Simulation summary

Within r2SCAN, a (100) slab of Tl2TiO3 (Pnma) (O-terminated, with TlO beneath) is found to have a surface energy of 0.32 J/m².
Li on Mg's site in MgZn4S5 (P3m1) (site 1a at 0 0 0) was studied in r2SCAN with HSE06 band edges (remark: further charges may be stable), where its number of unpaired electrons in the 0 charge state equals 1 and its number of unpaired electrons in the -1 charge state equals 0.00.
Within HSE06, a (100) slab of ordered GaAs0.75P0.25 (P-43m) (terminated by a half-occupied layer of Ga, with 2 As beneath, from the bulk band edges) is found to have a VBM depth below vacuum of 4.97 eV.
Al substituting for Sn in calcium orthostannate (Imma) was studied in HSE06 (remark: further charges may be stable), where its ε(0/1-) − E_v equals 1.00 eV and its E_c − ε(0/1-) equals 2.73 eV.
A (110) slab of sodalite-type Li4Al3Ge3O12Br (terminated by a half-occupied layer of AlGe, with 2 O beneath, from the bulk band edges) was studied in HSE06, where its VBM depth below vacuum equals 7.79 eV.
Within r2SCAN with HSE06 band edges, a Mg vacancy in high-temperature clinoenstatite (magnesium metasilicate) (4e (0, 0.74, 0.25), under optimal growth conditions for forming this defect) is found to have a charge-state +2 formation energy (E_F at the VB maximum) of 2.76 eV, a charge-state -1 formation energy (E_F at the VB maximum) of 4.97 eV and a charge-state -2 formation energy (E_F at the VB maximum) of 7.78 eV.
Within r2SCAN with HSE06 band edges, antisite Hf on the Zr sublattice in ordered Hf0.75Zr0.25O2 (P-1) (at the chemical potential limit most favorable to the defect) (remark: further charges may be stable; Its formation energy is below zero at every Fermi level, so either the crystal takes up this defect in bulk, or a competing phase that would limit it isn't listed) is found to have an energy of defect formation with the Fermi level at the gap centre of -0.19 eV.
The (10-11) surface of YNiAl4Ge2 (R-3m) (ending in Y over Al) was studied in r2SCAN, where its work function φ equals 3.36 eV.
Within r2SCAN, a (101) slab of Ca4Ir (I41/amd) (Ca-terminated, with Ca and 2 Ca beneath) is found to have an average surface stress (f_xx + f_yy)/2 (positive in tension) of 0.5 N/m.
Within r2SCAN, a defect pair of interstitial O and the H interstitial in α-alumina is found to have a metastable ε(1+/0) − E_v of 2.73 eV, a metastable ε(0/1-) − E_v of 2.67 eV and a metastable ε(1-/2-) − E_v of 6.94 eV.
Within r2SCAN+rVV10 with HSE06 band edges, Ra on Sr's site in Ra2SrSe3 (P-3m1) (in the growth that favours it most) is found to have an energy of defect formation with the Fermi level at the gap centre of 0.04 eV.
A (111) slab of Ca6NbO8 (Fm-3m) (terminated by a half-occupied layer of Ca, with O beneath) was studied in r2SCAN, where its change in distance of the outermost Ca atoms from the slab midplane on relaxation equals -0.12 angstrom.
A Hg vacancy in Cu2HgSiTe2S2 (C2) was studied in DD-RSH-CAM, where its ε(1-/2-) − E_v equals 0.59 eV and its E_c − ε(1-/2-) equals 0.70 eV.
Se substituting for As in α-arsenic telluride (C2/m) (most favourable growth environment for this defect, position 4i, (x, y, z) = (0.12, 0, 0.44)) was studied in r2SCAN+rVV10 with HSE06 band edges (remark: further charges may be stable), where its charge-state +1 formation energy (E_F at the VB maximum) equals 0.54 eV and its charge-state -1 formation energy (E_F at the VB maximum) equals 1.46 eV.
A (101) slab of MgGa2SnAs4 (I-42m) (terminated by a half-occupied layer of Mg, with As beneath) was studied in r2SCAN+rVV10, where its occupied surface-state level above the bulk VBM equals 0.48 eV and its average surface stress (f_xx + f_yy)/2 (positive in tension) equals 0.3 N/m.
A (100) slab of Sc5CP2 (Pbam) (Sc-terminated, with Sc and P beneath) was studied in r2SCAN, where its average surface stress (f_xx + f_yy)/2 (positive in tension) equals 1.2 N/m.